When Zn4B6O12S (I-43m) is calculated with r2SCAN, the Zn-projected mean phonon frequency is 193 cm-1, the B-projected mean phonon frequency is 836 cm-1, the O-projected mean phonon frequency is 592 cm-1 and the S-projected mean phonon frequency is 305 cm-1.
We ran r²SCAN+rVV10 on Hg3Se2Cl2 (I213) and found that its distance between the nearest mercury and selenium atoms is 2.54 Å and its distance between the nearest mercury and chlorine atoms is 2.90 Å.
We ran r²SCAN + SOC on p-type conduction in NaOH·H2O (Pbca) (remark: The holes are so heavy that they may hop rather than move in bands, which the calculation assumes) and found that its thermopower S with 1e+18 carriers/cm³ at 900 K is 930 μV K⁻¹, its thermopower S with 1e+19 carriers/cm³ at 900 K is 731 μV K⁻¹, its thermopower S with 1e+20 carriers/cm³ at 900 K is 533 μV K⁻¹ and its thermopower S with 1e+21 carriers/cm³ at 900 K is 334 μV K⁻¹.
We ran r2SCAN on BeAg2GeO4 (I-4) (temperature: 300 K) and found that its Λ_median of heat-carrying phonons is 4.0 nm, its κ-weighted median phonon speed is 1.8 km s⁻¹ and its median τ of heat-carrying phonons is 3.6 ps.
When negative charge carriers (e⁻) in SnAg2TeS2 (Imm2) is calculated with r²SCAN + SOC (remark: The undoped crystal's own electrons and holes change the coefficient by 10 μV/K or more up to 10¹⁸ per cm³ at 600 K and up to 10¹⁹ at 900 K, and the second set's often at heavier doping and lower temperature too. Those values hang on the gap, and on giving electrons and holes the same relaxation time. r2SCAN usually makes a gap too narrow. HSE06 gives these bands a gap of 0.94 eV), the thermopower S with 1e+18 carriers/cm³ at 300 K is -214 μV K⁻¹, the thermopower S with 1e+19 carriers/cm³ at 300 K is -75 μV K⁻¹ and the thermopower S with 1e+20 carriers/cm³ at 300 K is -44 μV K⁻¹.
When Ga4SnO8 (C2/m) is calculated with r2SCAN, the percentage lattice strain Δa/a at 1% volume dilatation is 0.56, the relative change in lattice constant b (%) for a volume expansion of 1% is 0.17 and the percentage change in lattice constant c for a volume change of 1% is 0.22.
When BaNd2PdO5 (P4/mbm) is calculated with r2SCAN, the high-frequency edge of the phonon DOS is 689 cm-1, the average phonon frequency ⟨ω⟩ is 270 cm-1, the Debye temperature from the first moment of the phonon density of states is 518 K, the maximum phonon gap width Δω_max is 122 cm-1, the ZPVE is 50.2 meV/atom and the gravimetric heat capacity at constant volume (298 K) is 0.309 kJ/(kg K).
We ran r²SCAN+rVV10 on monoclinic K2TeBr6 (P21/c) and found that its root-mean-square displacement of potassium atoms along a at 298 K is 0.229 Å, its r.m.s. amplitude of vibration of potassium parallel to the b axis at 298 K is 0.216 Å, its u_rms,∥c(K, 298 K) is 0.215 Å, its root-mean-square displacement of tellurium atoms along a at 298 K is 0.159 Å, its r.m.s. amplitude of vibration of tellurium parallel to the b axis at 298 K is 0.157 Å and its u_rms,∥c(Te, 298 K) is 0.148 Å.